Crystal, Space group, Case, Theory, Result, experiment
Ti4Ni4GeSi3, "Pm, #6", pressure: 8 GPa, DFT-PBEsol, unit-cell edge length a 6.029 Å; lattice parameter b 3.595 Å; c lattice constant 6.905 Å; mass density 6.470 g/cc; average nearest-neighbor distance ⟨d_NN⟩ 2.355 Å; shortest Ge–neighbor distance in the first coordination shell 2.312 Å, -
Fe, I4/mmm, -, DFT-PBE, unit-cell edge length a 2.429 Å; c lattice constant 3.695 Å; mass density 8.510 g/cc; average nearest-neighbor distance ⟨d_NN⟩ 2.429 Å, "Fe (bc cubic, Im-3m): density 7.86 g/cm³ (293 K)"
GeSi2, P-3m1, -, DFT-r2SCAN, unit-cell edge length a 3.897 Å; c lattice constant 9.551 Å; mass density 3.405 g/cc; average nearest-neighbor distance ⟨d_NN⟩ 2.378 Å, -
In2GaAsSb2, "Imm2, #44", +1.2% biaxial strain parallel to (010), DFT-r2SCAN, unit-cell edge length a 4.474 Å; lattice parameter b 13.24 Å; c lattice constant 6.332 Å; mass density 5.470 g/cc; average nearest-neighbor distance ⟨d_NN⟩ 2.637 Å; shortest In–neighbor distance in the first coordination shell 2.658 Å, -
TlNiSnO4, "P-3m1, #164", -, PBE+U, unit-cell edge length a 6.190 Å; c lattice constant 6.517 Å, -
YScN2, "C2/m, #12", -, DFT (LDA), unit-cell edge length a 17.02 Å; lattice parameter b 3.280 Å; c lattice constant 5.693 Å; mass density 5.382 g/cc; average nearest-neighbor distance ⟨d_NN⟩ 2.278 Å; conventional unit cell angle β 109.5 degrees, -
Al2B4N5P, "P3m1, #156", pressure: 1.5 GPa, r2SCAN+D3(BJ), unit-cell edge length a 2.850 Å; c lattice constant 19.68 Å; mass density 2.378 g/cc; average nearest-neighbor distance ⟨d_NN⟩ 1.657 Å; shortest Al–neighbor distance in the first coordination shell 1.647 Å; largest Al–ligand distance in the first coordination shell 1.653 Å, -
GaBNP, "P-6m2, #187", -, r2SCAN+D3(BJ), unit-cell edge length a 3.189 Å; c lattice constant 7.166 Å; mass density 3.304 g/cc; average nearest-neighbor distance ⟨d_NN⟩ 1.841 Å, -